Relaxed structures from a DFT study of CH3Cl adsorbed on Rh(100)

They can include metastable forms and reference structures, such as a clean host or a free molecule. Learned potentials proposed many of the starting structures, and made any amorphous part.

A slab (CClH3Rh80), relaxed in rev-vdW-DF2 with the first 48 atoms held:
85
Lattice="10.7803 0 0 0 10.7803 0 0 0 25" pbc="T T F"
Rh 0 0 6
Rh 2.695 0 6
Rh 5.39 0 6
Rh 8.085 0 6
Rh 0 2.695 6
Rh 2.695 2.695 6
Rh 5.39 2.695 6
Rh 8.085 2.695 6
Rh 0 5.39 6
Rh 2.695 5.39 6
Rh 5.39 5.39 6
Rh 8.085 5.39 6
Rh 0 8.085 6
Rh 2.695 8.085 6
Rh 5.39 8.085 6
Rh 8.085 8.085 6
Rh 1.347 1.347 7.906
Rh 4.043 1.347 7.906
Rh 6.738 1.347 7.906
Rh 9.433 1.347 7.906
Rh 1.347 4.043 7.906
Rh 4.043 4.043 7.906
Rh 6.738 4.043 7.906
Rh 9.433 4.043 7.906
Rh 1.347 6.738 7.906
Rh 4.043 6.738 7.906
Rh 6.738 6.738 7.906
Rh 9.433 6.738 7.906
Rh 1.347 9.433 7.906
Rh 4.043 9.433 7.906
Rh 6.738 9.433 7.906
Rh 9.433 9.433 7.906
Rh 0 0 9.811
Rh 2.695 0 9.811
Rh 5.39 0 9.811
Rh 8.085 0 9.811
Rh 0 2.695 9.811
Rh 2.695 2.695 9.811
Rh 5.39 2.695 9.811
Rh 8.085 2.695 9.811
Rh 0 5.39 9.811
Rh 2.695 5.39 9.811
Rh 5.39 5.39 9.811
Rh 8.085 5.39 9.811
Rh 0 8.085 9.811
Rh 2.695 8.085 9.811
Rh 5.39 8.085 9.811
Rh 8.085 8.085 9.811
Rh 1.348 1.349 11.726
Rh 4.048 1.348 11.726
Rh 6.738 1.348 11.732
Rh 9.428 1.348 11.726
Rh 1.348 4.043 11.729
Rh 4.047 4.043 11.728
Rh 6.738 4.042 11.732
Rh 9.429 4.043 11.728
Rh 1.348 6.738 11.748
Rh 4.036 6.741 11.74
Rh 6.738 6.736 11.73
Rh 9.44 6.741 11.74
Rh 1.347 9.431 11.745
Rh 4.034 9.425 11.74
Rh 6.738 9.435 11.73
Rh 9.442 9.425 11.74
Rh 2.699 0.02 13.547
Rh 10.777 0.021 13.546
Rh 5.391 0.002 13.556
Rh 8.084 0.002 13.556
Rh 0 2.694 13.551
Rh 2.695 2.693 13.551
Rh 5.39 2.694 13.556
Rh 8.085 2.694 13.556
Rh 2.698 5.37 13.551
Rh 5.392 5.389 13.557
Rh 8.083 5.389 13.557
Rh 10.778 5.37 13.551
Rh 2.751 8.095 13.613
Rh 5.409 8.086 13.555
Rh 8.066 8.086 13.555
Rh 10.724 8.095 13.614
Cl 1.338 7.862 15.709
H 1.4 10.229 16.028
C 1.325 9.388 16.732
H 0.376 9.386 17.275
H 2.194 9.32 17.394

A slab (CClH3Rh80), relaxed in rev-vdW-DF2 with the first 48 atoms held:
85
Lattice="10.7803 0 0 0 10.7803 0 0 0 25" pbc="T T F"
Rh 0 0 6
Rh 2.695 0 6
Rh 5.39 0 6
Rh 8.085 0 6
Rh 0 2.695 6
Rh 2.695 2.695 6
Rh 5.39 2.695 6
Rh 8.085 2.695 6
Rh 0 5.39 6
Rh 2.695 5.39 6
Rh 5.39 5.39 6
Rh 8.085 5.39 6
Rh 0 8.085 6
Rh 2.695 8.085 6
Rh 5.39 8.085 6
Rh 8.085 8.085 6
Rh 1.347 1.347 7.906
Rh 4.043 1.347 7.906
Rh 6.738 1.347 7.906
Rh 9.433 1.347 7.906
Rh 1.347 4.043 7.906
Rh 4.043 4.043 7.906
Rh 6.738 4.043 7.906
Rh 9.433 4.043 7.906
Rh 1.347 6.738 7.906
Rh 4.043 6.738 7.906
Rh 6.738 6.738 7.906
Rh 9.433 6.738 7.906
Rh 1.347 9.433 7.906
Rh 4.043 9.433 7.906
Rh 6.738 9.433 7.906
Rh 9.433 9.433 7.906
Rh 0 0 9.811
Rh 2.695 0 9.811
Rh 5.39 0 9.811
Rh 8.085 0 9.811
Rh 0 2.695 9.811
Rh 2.695 2.695 9.811
Rh 5.39 2.695 9.811
Rh 8.085 2.695 9.811
Rh 0 5.39 9.811
Rh 2.695 5.39 9.811
Rh 5.39 5.39 9.811
Rh 8.085 5.39 9.811
Rh 0 8.085 9.811
Rh 2.695 8.085 9.811
Rh 5.39 8.085 9.811
Rh 8.085 8.085 9.811
Rh 1.35 1.349 11.731
Rh 4.049 1.343 11.745
Rh 6.734 1.344 11.743
Rh 9.431 1.349 11.732
Rh 1.346 4.044 11.732
Rh 4.041 4.04 11.732
Rh 6.739 4.04 11.731
Rh 9.434 4.044 11.732
Rh 1.346 6.736 11.732
Rh 4.04 6.738 11.729
Rh 6.74 6.739 11.729
Rh 9.435 6.736 11.731
Rh 1.35 9.431 11.731
Rh 4.049 9.439 11.743
Rh 6.731 9.44 11.744
Rh 9.43 9.432 11.732
Rh 5.39 5.391 13.55
Rh 5.391 8.067 13.547
Rh 0.001 0 13.551
Rh 0 2.694 13.557
Rh 2.694 2.696 13.557
Rh 5.391 2.711 13.552
Rh 8.087 2.697 13.557
Rh 0 5.39 13.557
Rh 2.696 5.391 13.557
Rh 8.084 5.392 13.557
Rh 0 8.086 13.556
Rh 2.695 8.083 13.554
Rh 8.085 8.083 13.555
Rh 2.677 10.779 13.552
Rh 5.388 10.777 13.648
Rh 8.103 10.779 13.553
Cl 5.435 0.162 16.076
H 6.097 8.679 16.43
H 4.299 8.885 16.474
C 5.263 9.284 16.805
H 5.306 9.419 17.89

A slab (CClH3Rh80), relaxed in rev-vdW-DF2 with the first 48 atoms held:
85
Lattice="10.7803 0 0 0 10.7803 0 0 0 25" pbc="T T F"
Rh 0 0 6
Rh 2.695 0 6
Rh 5.39 0 6
Rh 8.085 0 6
Rh 0 2.695 6
Rh 2.695 2.695 6
Rh 5.39 2.695 6
Rh 8.085 2.695 6
Rh 0 5.39 6
Rh 2.695 5.39 6
Rh 5.39 5.39 6
Rh 8.085 5.39 6
Rh 0 8.085 6
Rh 2.695 8.085 6
Rh 5.39 8.085 6
Rh 8.085 8.085 6
Rh 1.347 1.347 7.906
Rh 4.043 1.347 7.906
Rh 6.738 1.347 7.906
Rh 9.433 1.347 7.906
Rh 1.347 4.043 7.906
Rh 4.043 4.043 7.906
Rh 6.738 4.043 7.906
Rh 9.433 4.043 7.906
Rh 1.347 6.738 7.906
Rh 4.043 6.738 7.906
Rh 6.738 6.738 7.906
Rh 9.433 6.738 7.906
Rh 1.347 9.433 7.906
Rh 4.043 9.433 7.906
Rh 6.738 9.433 7.906
Rh 9.433 9.433 7.906
Rh 0 0 9.811
Rh 2.695 0 9.811
Rh 5.39 0 9.811
Rh 8.085 0 9.811
Rh 0 2.695 9.811
Rh 2.695 2.695 9.811
Rh 5.39 2.695 9.811
Rh 8.085 2.695 9.811
Rh 0 5.39 9.811
Rh 2.695 5.39 9.811
Rh 5.39 5.39 9.811
Rh 8.085 5.39 9.811
Rh 0 8.085 9.811
Rh 2.695 8.085 9.811
Rh 5.39 8.085 9.811
Rh 8.085 8.085 9.811
Rh 4.043 1.348 11.748
Rh 9.433 1.346 11.73
Rh 1.354 1.351 11.74
Rh 6.731 1.351 11.74
Rh 1.357 4.035 11.74
Rh 4.043 4.041 11.745
Rh 6.729 4.035 11.74
Rh 9.433 4.045 11.73
Rh 1.343 6.738 11.726
Rh 4.043 6.74 11.726
Rh 6.743 6.738 11.726
Rh 9.433 6.738 11.732
Rh 1.343 9.433 11.728
Rh 4.043 9.434 11.729
Rh 6.742 9.433 11.728
Rh 9.433 9.432 11.732
Rh 2.692 5.41 13.546
Rh 5.394 5.41 13.547
Rh 2.638 2.705 13.614
Rh 5.447 2.705 13.613
Rh 8.104 2.696 13.555
Rh 10.761 2.696 13.555
Rh 8.086 5.392 13.556
Rh 10.779 5.392 13.556
Rh 0 8.085 13.556
Rh 2.695 8.084 13.551
Rh 5.39 8.084 13.551
Rh 8.085 8.085 13.556
Rh 2.692 10.76 13.551
Rh 5.393 10.761 13.551
Rh 8.087 10.779 13.557
Rh 10.778 10.779 13.557
Cl 4.035 2.472 15.708
H 4.054 4.839 16.026
C 4.011 3.997 16.731
H 3.073 3.975 17.293
H 4.894 3.948 17.375

A slab (CClH3Rh80), relaxed in rev-vdW-DF2 with the first 48 atoms held:
85
Lattice="10.7803 0 0 0 10.7803 0 0 0 25" pbc="T T F"
Rh 0 0 6
Rh 2.695 0 6
Rh 5.39 0 6
Rh 8.085 0 6
Rh 0 2.695 6
Rh 2.695 2.695 6
Rh 5.39 2.695 6
Rh 8.085 2.695 6
Rh 0 5.39 6
Rh 2.695 5.39 6
Rh 5.39 5.39 6
Rh 8.085 5.39 6
Rh 0 8.085 6
Rh 2.695 8.085 6
Rh 5.39 8.085 6
Rh 8.085 8.085 6
Rh 1.347 1.347 7.906
Rh 4.043 1.347 7.906
Rh 6.738 1.347 7.906
Rh 9.433 1.347 7.906
Rh 1.347 4.043 7.906
Rh 4.043 4.043 7.906
Rh 6.738 4.043 7.906
Rh 9.433 4.043 7.906
Rh 1.347 6.738 7.906
Rh 4.043 6.738 7.906
Rh 6.738 6.738 7.906
Rh 9.433 6.738 7.906
Rh 1.347 9.433 7.906
Rh 4.043 9.433 7.906
Rh 6.738 9.433 7.906
Rh 9.433 9.433 7.906
Rh 0 0 9.811
Rh 2.695 0 9.811
Rh 5.39 0 9.811
Rh 8.085 0 9.811
Rh 0 2.695 9.811
Rh 2.695 2.695 9.811
Rh 5.39 2.695 9.811
Rh 8.085 2.695 9.811
Rh 0 5.39 9.811
Rh 2.695 5.39 9.811
Rh 5.39 5.39 9.811
Rh 8.085 5.39 9.811
Rh 0 8.085 9.811
Rh 2.695 8.085 9.811
Rh 5.39 8.085 9.811
Rh 8.085 8.085 9.811
Rh 1.346 1.349 11.732
Rh 4.042 1.345 11.732
Rh 6.739 1.346 11.732
Rh 9.434 1.349 11.732
Rh 1.346 4.041 11.731
Rh 4.041 4.045 11.731
Rh 6.739 4.045 11.731
Rh 9.434 4.042 11.732
Rh 1.348 6.735 11.729
Rh 4.048 6.743 11.742
Rh 6.732 6.745 11.745
Rh 9.43 6.736 11.732
Rh 1.349 9.435 11.729
Rh 4.05 9.426 11.744
Rh 6.735 9.43 11.743
Rh 9.431 9.434 11.731
Rh 0.001 8.085 13.55
Rh 2.677 8.086 13.546
Rh 0.001 -0.001 13.557
Rh 2.693 0 13.555
Rh 5.39 0.018 13.553
Rh 8.088 0.002 13.557
Rh 0 2.695 13.557
Rh 2.696 2.695 13.556
Rh 5.39 2.697 13.551
Rh 8.085 2.696 13.557
Rh 0.001 5.391 13.557
Rh 2.694 5.389 13.554
Rh 5.388 5.373 13.551
Rh 8.086 5.389 13.557
Rh 5.386 8.081 13.648
Rh 8.101 8.086 13.552
Cl 5.548 8.169 16.075
H 3.209 8.471 16.424
H 3.693 6.729 16.485
C 3.937 7.746 16.806
H 4.062 7.82 17.891

A slab (CClH3Rh80), relaxed in rev-vdW-DF2 with the first 48 atoms held:
85
Lattice="10.7803 0 0 0 10.7803 0 0 0 25" pbc="T T F"
Rh 0 0 6
Rh 2.695 0 6
Rh 5.39 0 6
Rh 8.085 0 6
Rh 0 2.695 6
Rh 2.695 2.695 6
Rh 5.39 2.695 6
Rh 8.085 2.695 6
Rh 0 5.39 6
Rh 2.695 5.39 6
Rh 5.39 5.39 6
Rh 8.085 5.39 6
Rh 0 8.085 6
Rh 2.695 8.085 6
Rh 5.39 8.085 6
Rh 8.085 8.085 6
Rh 1.347 1.347 7.906
Rh 4.043 1.347 7.906
Rh 6.738 1.347 7.906
Rh 9.433 1.347 7.906
Rh 1.347 4.043 7.906
Rh 4.043 4.043 7.906
Rh 6.738 4.043 7.906
Rh 9.433 4.043 7.906
Rh 1.347 6.738 7.906
Rh 4.043 6.738 7.906
Rh 6.738 6.738 7.906
Rh 9.433 6.738 7.906
Rh 1.347 9.433 7.906
Rh 4.043 9.433 7.906
Rh 6.738 9.433 7.906
Rh 9.433 9.433 7.906
Rh 0 0 9.811
Rh 2.695 0 9.811
Rh 5.39 0 9.811
Rh 8.085 0 9.811
Rh 0 2.695 9.811
Rh 2.695 2.695 9.811
Rh 5.39 2.695 9.811
Rh 8.085 2.695 9.811
Rh 0 5.39 9.811
Rh 2.695 5.39 9.811
Rh 5.39 5.39 9.811
Rh 8.085 5.39 9.811
Rh 0 8.085 9.811
Rh 2.695 8.085 9.811
Rh 5.39 8.085 9.811
Rh 8.085 8.085 9.811
Rh 1.345 1.349 11.732
Rh 4.045 1.349 11.731
Rh 6.744 1.341 11.743
Rh 9.427 1.341 11.743
Rh 1.349 4.044 11.732
Rh 4.041 4.044 11.732
Rh 6.735 4.042 11.729
Rh 9.435 4.042 11.729
Rh 1.349 6.736 11.732
Rh 4.042 6.737 11.732
Rh 6.736 6.74 11.732
Rh 9.434 6.74 11.732
Rh 1.346 9.432 11.732
Rh 4.045 9.431 11.732
Rh 6.744 9.438 11.745
Rh 9.428 9.436 11.744
Rh 8.086 2.713 13.547
Rh 8.085 5.39 13.55
Rh 0.018 0.001 13.552
Rh 2.696 0 13.551
Rh 5.373 0.002 13.552
Rh 8.083 0.004 13.648
Rh 0 2.697 13.555
Rh 2.695 2.694 13.556
Rh 5.39 2.697 13.555
Rh -0.001 5.389 13.557
Rh 2.695 5.39 13.557
Rh 5.391 5.389 13.557
Rh 0.002 8.083 13.557
Rh 2.695 8.086 13.557
Rh 5.389 8.084 13.557
Rh 8.085 8.07 13.552
Cl 8.147 10.62 16.075
H 8.847 2.09 16.433
H 7.045 1.917 16.468
C 8 1.5 16.803
H 8.035 1.365 17.889
